gas-phase dissociative ionization e⁻ + MgHEt → MgEt⁺ + H + 2 e⁻
functional: B2GP-PLYP-D3(BJ)//ωB97X-D3(BJ)
remark: not checked against measurements
thermochemical threshold energy at 0 K: 9.21 eV

reaction Al(C2H5)3* → Al(C2H5)2* + C2H5* on Al/Ni-terminated NiAl(110) precovered with 6.4 Cl per nm², slab cell with a surface area of 0.94 nm²
functional: harmonic transition-state theory on r²SCAN+rVV10//rev-vdW-DF2
remark: the same calculation in rev-vdW-DF2 missed its lab check on clean surfaces' barriers; the layer rearranges into a higher form than its reference, and a lower one may exist; the search may have missed a lower arrangement of the layer; may be too fast, as any rise to the separated fragments isn't counted
log10 of the reaction probability per collision from the gas (300 °C, if the layer doesn't block it): -0.7

beta-gallium oxide in C2/m, interstitial Fe atom, ground-state configuration along the migration path
functional: HSE06
remark: a rival form or path lies close; not checked against measurements
relaxation volume (charge +3, Fermi level at the valence band top): 16.9 Å³
relaxation volume (charge +3, Fermi level at the conduction band bottom): 39.2 Å³

gaseous COCl2, name: carbonyl chloride
functional: ωB97X-D3(BJ)
Hirshfeld charge on the C atom: 0.16 e
Hirshfeld charge on the O atom: -0.20 e
Hirshfeld charge on each Cl atom: 0.02 e

gas-phase electron-impact dissociative ionization BH2(SiH3) + e⁻ → SiH3⁺ + BH2 + 2e⁻
functional: PBE0-D3(BJ)//ωB97X-D3(BJ)
remark: not checked against measurements
thermochemical threshold energy at 0 K: 11.78 eV

Al(acac) adsorbed on Rh(111), acac: acetylacetonate
functional: optB88-vdW//rev-vdW-DF2
remark: the same calculation in rev-vdW-DF2 missed its lab check
formation energy (against Al(s), CH4(g), H2O(g) and H2(g)): 1.42 eV

amorphous InGaZnO4, Zn atom (bonded to 4 O; 2.61 Å from the defect) at interstitial H (charge +1; as a hydroxyl; nearest metals Ga at 2.5 Å, Zn at 2.5 Å, Zn at 2.5 Å, Zn at 2.6 Å and Ga at 3.0 Å)
functional: r²SCAN
remark: not checked against measurements; a learned potential made the glass; without the cell's charged background, about 0.2 eV higher per unit of positive charge; with the core hole its sign may differ
initial-state Zn 1s binding-energy shift (relative to its element's mean in the defect-free film): 0.44 eV
initial-state Zn 1s binding-energy shift (relative to the same atom without the defect): 0.42 eV

ordered In0.75Al0.25As in P-43m, interstitial Ni atom, ordered alloy
functional: r²SCAN+rVV10 with HSE06 band edges
remark: a lower state may be missing
zero phonon line (hole capture at charge 0): 0.54 eV